| Compound | Space group | Case | Theory | Mean effective mass of conduction electrons from one-shot GW [m0] |
|---|---|---|---|---|
| PtSSe | F-43m, #216 | start: r²SCAN, carriers: electrons | G0W0@r2SCAN, with spin-orbit coupling where it matters, averaged at 300 K, over all directions | 0.36 |